{"formula": "reaction Ru(CH3NC(CH3)NCH2)(Me-amd)* → Ru(Me-amd)* + CH3NC(CH3)NCH2* on Al/Ru-terminated RuAl(110)", "case": "Me-amd: N,N'-dimethylacetamidinate", "xc": "harmonic transition-state theory on rev-vdW-DF2", "remark": "this method missed its lab check on barriers; the barrier may be too low, as DFT didn't follow the whole path; the barrier may be far too high, as the path may not begin at the reactant's lowest pose", "lg(k_fwd/s⁻¹) at 200 °C": -4.3, "lg(k_fwd/s⁻¹) at 300 °C": -1.1, "lg(k_fwd/s⁻¹) at 400 °C": 1.2, "log10 of the reverse rate coefficient in s⁻¹ per surface site at 300 °C, for unit coverages of the reacting species": -1.7}
{"formula": "dissociation of adsorbed Ru(dmpd)2 into adsorbed Ru(CH3C(CH2)CHC(CH2)CH2)(dmpd) and adsorbed H on Ru(10-15) carrying 5.9 preadsorbed NH per nm²", "case": "1.69 nm² cell, dmpd: 2,4-dimethylpentadienyl", "xc": "harmonic transition-state theory on optB88-vdW//rev-vdW-DF2", "remark": "the same calculation in rev-vdW-DF2 missed its lab check on clean surfaces' barriers; the layer rearranges into a higher form than its reference, and a lower one may exist; the search may have missed a lower arrangement of the layer; may be too fast, as any rise to the separated fragments isn't counted", "lg(k_fwd/s⁻¹) at 200 °C": 7.6, "lg(k_fwd/s⁻¹) at 300 °C": 8.5, "lg(k_fwd/s⁻¹) at 400 °C": 9.2, "log₁₀ of the reaction probability per gas-surface collision at 300 °C, without blocking by the layer": 0.0}
{"formula": "reaction NiCl2* + Si* → NiCl* + SiCl* on Ni-terminated δ-Ni2Si(100) (axes b < a < c) precovered with 13.4 Si per nm²", "case": "surface cell area 1.05 nm²", "xc": "harmonic transition-state theory on RPBE//rev-vdW-DF2", "remark": "the surface itself rearranges; it may split as it lands; the barrier may be too low, as DFT didn't follow the whole path; may be too fast, as any rise to the separated fragments isn't counted", "log10 of the forward rate constant in s⁻¹ at 200 °C, per site at unit coverages": 8.5, "log10 of the forward rate constant in s⁻¹ at 300 °C, per site at unit coverages": 9.2, "log10 of the forward rate constant in s⁻¹ at 400 °C, per site at unit coverages": 9.6}
{"formula": "cyclo[CCH2CH2CHCHCH2CH2CH](ads) + O(ads) → cyclo[CCH2CH2CHCHCH2CHCH](ads) + OH(ads) on Rh(100)", "xc": "harmonic transition-state theory on r2SCAN+rVV10//rev-vdW-DF2", "remark": "the same calculation in rev-vdW-DF2 missed its lab check on barriers", "log10 of the forward rate constant in s⁻¹ at 200 °C, per site at unit coverages": 1.6, "log10 of the forward rate constant in s⁻¹ at 300 °C, per site at unit coverages": 3.5, "log10 of the forward rate constant in s⁻¹ at 400 °C, per site at unit coverages": 4.9, "log10 of the reverse rate coefficient in s⁻¹ per surface site at 300 °C, for unit coverages of the reacting species": -1.7}
{"formula": "reaction IrO(MeCp)* → Ir(MeCp)* + O* on Ir(111)", "xc": "harmonic transition-state theory on r2SCAN+rVV10//rev-vdW-DF2", "remark": "the same calculation in rev-vdW-DF2 missed its lab check on barriers; an adsorbate's ring lies on the surface, and has nearly left its metal", "lg(k_fwd/s⁻¹) at 200 °C": 8.0, "lg(k_fwd/s⁻¹) at 300 °C": 9.1, "lg(k_fwd/s⁻¹) at 400 °C": 9.9}
{"formula": "the reaction AlH(CH3)2* → Al(CH3)2* + H* on Al/Co-terminated CoAl(110) precovered with 3.3 CH2CHCH2 per nm²", "case": "0.91 nm² cell", "xc": "harmonic transition-state theory on r2SCAN+rVV10//rev-vdW-DF2", "remark": "the same calculation in rev-vdW-DF2 missed its lab check on clean surfaces' barriers; the slab's lower magnetic state isn't used", "lg(k_fwd/s⁻¹) at 200 °C": 10.5, "lg(k_fwd/s⁻¹) at 300 °C": 10.9, "lg(k_fwd/s⁻¹) at 400 °C": 11.2, "log10 of the reverse rate coefficient in s⁻¹ per surface site at 300 °C, for unit coverages of the reacting species": 8.7, "log₁₀ of the reaction probability per gas-surface collision at 300 °C, without blocking by the layer": 0.0}
{"formula": "Mo(N(CH3)2)4(a) → Mo(N(CH3)2)3(a) + N(CH3)2(a) on Mo(110) at an Si precoverage of 11.4 nm⁻²", "case": "surface cell area 1.75 nm²", "xc": "harmonic transition-state theory on RPBE//rev-vdW-DF2", "remark": "includes a transfer of charge that depends on the cell, and is probably overstated; the surface itself rearranges; DFT didn't follow the whole path; may be too fast, as any rise to the separated fragments isn't counted", "lg(k_fwd/s⁻¹) at 200 °C": -2.7, "lg(k_fwd/s⁻¹) at 300 °C": -0.3, "lg(k_fwd/s⁻¹) at 400 °C": 1.3}
{"formula": "reaction Zr(CH3O)(MeCp)2(CH3)* + H* → Zr(CH3O)(MeCp)(CH3)* + MeCpH* on Al-terminated D023-ZrAl3(110)", "case": "MeCpH: 1-methylcyclopentadiene", "xc": "harmonic transition-state theory on optB88-vdW//rev-vdW-DF2", "remark": "the same calculation in rev-vdW-DF2 missed its lab check on barriers; the path may rise further; only an estimate, as no saddle converged", "log10 of the forward rate constant in s⁻¹ at 200 °C, per site at unit coverages": -3.2, "log10 of the forward rate constant in s⁻¹ at 300 °C, per site at unit coverages": -0.3, "log10 of the forward rate constant in s⁻¹ at 400 °C, per site at unit coverages": 1.7, "log10 of the reverse rate coefficient in s⁻¹ per surface site at 300 °C, for unit coverages of the reacting species": -2.1}
{"formula": "reaction SiH3N(CH3)2* → N(CH3)2* + SiH3* on Co/Si-terminated CoSi(100) precovered with 3.4 CH2CHCH2 per nm²", "case": "surface cell area 1.17 nm²", "xc": "harmonic transition-state theory on optB88-vdW//rev-vdW-DF2", "remark": "the same calculation in rev-vdW-DF2 missed its lab check on clean surfaces' barriers; an adsorbed state may be short-lived; it may split as it lands; the layer rearranges into a higher form than its reference, and a lower one may exist; only an estimate, as no saddle converged; may be too fast, as any rise to the separated fragments isn't counted", "lg(k_fwd/s⁻¹) at 200 °C": -4.1, "lg(k_fwd/s⁻¹) at 300 °C": -1.3, "lg(k_fwd/s⁻¹) at 400 °C": 0.7}
{"formula": "C2H2(ads) → 2 CH(ads) on Ni2Al3(10-11) with Al termination", "xc": "harmonic transition-state theory on r2SCAN+rVV10//rev-vdW-DF2", "remark": "the same calculation in rev-vdW-DF2 missed its lab check on barriers", "lg(k_fwd/s⁻¹) at 200 °C": -6.3, "lg(k_fwd/s⁻¹) at 300 °C": -2.9, "lg(k_fwd/s⁻¹) at 400 °C": -0.4, "log10 of the reverse rate coefficient in s⁻¹ per surface site at 300 °C, for unit coverages of the reacting species": -19.2, "log10 of the fraction of gas-phase collisions with the surface that lead to reaction at 300 °C": 0.0}
{"formula": "SiCl2F(a) → SiCl2(a) + F(a) on CoSi2(110)-Co/Si", "xc": "harmonic transition-state theory on RPBE//rev-vdW-DF2", "lg(k_fwd/s⁻¹) at 200 °C": 8.2, "lg(k_fwd/s⁻¹) at 300 °C": 9.0, "lg(k_fwd/s⁻¹) at 400 °C": 9.5, "log10 of the reverse rate coefficient in s⁻¹ per surface site at 300 °C, for unit coverages of the reacting species": 10.7}
{"formula": "reaction Ti(CH3)2Cp2* → Ti(CH3)Cp2* + CH3* on Si/Ti-terminated C54-TiSi2(131) (axes a < b < c)", "xc": "harmonic transition-state theory on rev-vdW-DF2", "remark": "this method missed its lab check on barriers; the barrier may be too low, as DFT didn't follow the whole path", "lg(k_fwd/s⁻¹) at 200 °C": 9.3, "lg(k_fwd/s⁻¹) at 300 °C": 10.1, "lg(k_fwd/s⁻¹) at 400 °C": 10.6, "log10 of the fraction of gas-phase collisions with the surface that lead to reaction at 300 °C": 0.0}
{"formula": "the reaction dmap* → CH3N(CH3)CH2C(CH3)O* + H* on Al/Cu-terminated θ-CuAl2(101)", "case": "dmap: 1-dimethylamino-2-propoxide", "xc": "harmonic transition-state theory on r2SCAN+rVV10//rev-vdW-DF2", "remark": "the same calculation in rev-vdW-DF2 missed its lab check on barriers; the barrier may be too low, as DFT didn't follow the whole path", "lg(k_fwd/s⁻¹) at 200 °C": -2.6, "lg(k_fwd/s⁻¹) at 300 °C": 0.2, "lg(k_fwd/s⁻¹) at 400 °C": 2.2, "log10 of the reverse rate coefficient in s⁻¹ per surface site at 300 °C, for unit coverages of the reacting species": 3.3}
{"formula": "F loss from SiCl2F* to give SiCl2* and F* on the Si-terminated (210) facet of HfSi (axis convention b < c < a)", "xc": "harmonic transition-state theory on rev-vdW-DF2", "remark": "this method missed its lab check on barriers", "lg(k_fwd/s⁻¹) at 200 °C": 6.9, "lg(k_fwd/s⁻¹) at 300 °C": 8.0, "lg(k_fwd/s⁻¹) at 400 °C": 8.7, "log10 of the reverse rate coefficient in s⁻¹ per surface site at 300 °C, for unit coverages of the reacting species": 7.4}
{"formula": "Al(C2H5)3Cl* → Al(C2H5)3* + Cl* on Al/Cu-terminated η2-CuAl(001) (axes b < c < a)", "xc": "harmonic transition-state theory on r2SCAN+rVV10//rev-vdW-DF2", "remark": "the same calculation in rev-vdW-DF2 missed its lab check on barriers; only an estimate, as no saddle converged", "lg(k_fwd/s⁻¹) at 200 °C": 4.1, "lg(k_fwd/s⁻¹) at 300 °C": 5.7, "lg(k_fwd/s⁻¹) at 400 °C": 6.8, "log10 of the reverse rate coefficient in s⁻¹ per surface site at 300 °C, for unit coverages of the reacting species": 3.5}
{"formula": "the reaction ZrBr4* + Si* → ZrBr3* + SiBr* on Si-terminated ZrSi2(021) (axes c < a < b)", "xc": "harmonic transition-state theory on r2SCAN+rVV10//rev-vdW-DF2", "remark": "the same calculation in rev-vdW-DF2 missed its lab check on barriers; the saddle has no imaginary mode on a rigid slab", "log10 of the forward rate constant in s⁻¹ at 200 °C, per site at unit coverages": 8.9, "log10 of the forward rate constant in s⁻¹ at 300 °C, per site at unit coverages": 9.6, "log10 of the forward rate constant in s⁻¹ at 400 °C, per site at unit coverages": 10.0, "log10 of the reverse rate coefficient in s⁻¹ per surface site at 300 °C, for unit coverages of the reacting species": 5.4}
{"formula": "reaction TiCpCl3* → TiCl3* + (Cp)* on Al-terminated Al3Ti(110) precovered with 17.1 H per nm²", "case": "surface cell area 1.4 nm²", "xc": "harmonic transition-state theory on RPBE//rev-vdW-DF2", "remark": "the layer rearranges into a higher form than its reference, and a lower one may exist; the search may have missed a lower arrangement of the layer; the path may rise further; only an estimate, as no saddle converged; may be too fast, as any rise to the separated fragments isn't counted; the reactant is unbound in this method, so this means little", "lg(k_fwd/s⁻¹) at 200 °C": -3.1, "lg(k_fwd/s⁻¹) at 300 °C": -0.3, "lg(k_fwd/s⁻¹) at 400 °C": 1.6}
{"formula": "reaction Ni(EtCp)2* → Ni(EtCp)* + (EtCp)* on Ni/Si-terminated NiSi(111) precovered with 2.6 H per nm²", "case": "surface cell area 1.54 nm²", "xc": "harmonic transition-state theory on RPBE//rev-vdW-DF2", "remark": "DFT didn't follow the whole path; may be too fast, as any rise to the separated fragments isn't counted", "lg(k_fwd/s⁻¹) at 200 °C": -4.1, "lg(k_fwd/s⁻¹) at 300 °C": -1.1, "lg(k_fwd/s⁻¹) at 400 °C": 1.0}
{"formula": "the reaction CH3N(CH3)NH* → CH3N(CH2)NH* + H* on Pt(111)", "xc": "harmonic transition-state theory on r2SCAN+rVV10//rev-vdW-DF2", "remark": "the same calculation in rev-vdW-DF2 missed its lab check on barriers; the barrier may be too low, as DFT didn't follow the whole path", "lg(k_fwd/s⁻¹) at 200 °C": 3.5, "lg(k_fwd/s⁻¹) at 300 °C": 5.5, "lg(k_fwd/s⁻¹) at 400 °C": 6.9, "log10 of the reverse rate coefficient in s⁻¹ per surface site at 300 °C, for unit coverages of the reacting species": 3.5}
{"formula": "CH3N(CH3)CH2CHNCH3* → CH3N(CH3)CH2CHNCH2* + H* on the Al-terminated NiAl(100) surface", "xc": "harmonic transition-state theory on RPBE//rev-vdW-DF2", "lg(k_fwd/s⁻¹) at 200 °C": 7.0, "lg(k_fwd/s⁻¹) at 300 °C": 8.1, "lg(k_fwd/s⁻¹) at 400 °C": 8.8, "log10 of the reverse rate coefficient in s⁻¹ per surface site at 300 °C, for unit coverages of the reacting species": 6.6, "log10 of the fraction of gas-phase collisions with the surface that lead to reaction at 300 °C": 0.0}
{"formula": "surface reaction TaNI3(ads) → TaI3(ads) + N(ads) on ε-TaN(10-11) with N termination", "xc": "harmonic transition-state theory on RPBE//rev-vdW-DF2", "lg(k_fwd/s⁻¹) at 200 °C": -15.4, "lg(k_fwd/s⁻¹) at 300 °C": -10.5, "lg(k_fwd/s⁻¹) at 400 °C": -7.0, "log10 of the reverse rate coefficient in s⁻¹ per surface site at 300 °C, for unit coverages of the reacting species": -3.2}
{"formula": "reaction HfH(cyclo[CCHCHCHCH])* → Hf(cyclo[CCHCHCHCH])* + H* on Hf/N-terminated HfN(100)", "xc": "harmonic transition-state theory on RPBE//rev-vdW-DF2", "lg(k_fwd/s⁻¹) at 200 °C": -0.5, "lg(k_fwd/s⁻¹) at 300 °C": 1.9, "lg(k_fwd/s⁻¹) at 400 °C": 3.6, "log10 of the reverse rate coefficient in s⁻¹ per surface site at 300 °C, for unit coverages of the reacting species": 8.8}
{"formula": "reaction Ir(CH2CCH2)* → Ir* + CH2CCH2* on Si-terminated IrSi(011) (axes b < a < c) precovered with 16.5 Si per nm²", "case": "surface cell area 1.57 nm²", "xc": "harmonic transition-state theory on RPBE//rev-vdW-DF2", "remark": "the surface itself rearranges; the barrier may be too low, as DFT didn't follow the whole path", "lg(k_fwd/s⁻¹) at 200 °C": 7.5, "lg(k_fwd/s⁻¹) at 300 °C": 8.7, "lg(k_fwd/s⁻¹) at 400 °C": 9.6, "log10 of the reverse rate coefficient in s⁻¹ per surface site at 300 °C, for unit coverages of the reacting species": -2.3}
{"formula": "the reaction SiH3N(CH3)2* → N(CH3)2* + SiH3* on Si-terminated TaSi2(10-12) precovered with 11.8 Si per nm²", "case": "1.53 nm² cell", "xc": "harmonic transition-state theory on optB88-vdW//rev-vdW-DF2", "remark": "the same calculation in rev-vdW-DF2 missed its lab check on clean surfaces' barriers", "lg(k_fwd/s⁻¹) at 200 °C": 6.9, "lg(k_fwd/s⁻¹) at 300 °C": 7.9, "lg(k_fwd/s⁻¹) at 400 °C": 8.5, "log10 of the reverse rate coefficient in s⁻¹ per surface site at 300 °C, for unit coverages of the reacting species": 0.0, "log10 of the fraction of gas-phase collisions with the surface that lead to reaction at 300 °C": -1.0}